Computed values

Task: estimate the PBE+U result for alpha-HMnO₂ (initial structure: Pnma) (remark: not the ground state; doubtful: it includes the strain energy of another functional's geometry).
Answer: ΔE relative to P21/c -0.59 meV/atom

Q: What does DFT-LDA give for orthorhombic ZnGeN2 (Pna21)?
A: The ΔE relative to P21/c is -90.08 meV/atom.